DFT results

compound  space group  method  incompressibility [GPa]
orthorhombic SnIr3Y3  Cmcm, no. 63  r2SCAN meta-GGA  121
Ti6PdGe  Pm-3  r2SCAN meta-GGA  137
monoclinic LiGeSeS  C2/m, no. 12  r2SCAN+D4  27
tetragonal Hg3Ba5O  I4/mcm, no. 140  r2SCAN+rVV10  21
monoclinic ScMn4N5  C2/m, no. 12  r2SCAN meta-GGA  200
Zr9N11  P2/m  r2SCAN meta-GGA  154
monoclinic Mg5Ag4Na6Si5O20  Pc, no. 7  r2SCAN+rVV10  94
CaAu3Al7  R-3c  r2SCAN meta-GGA  101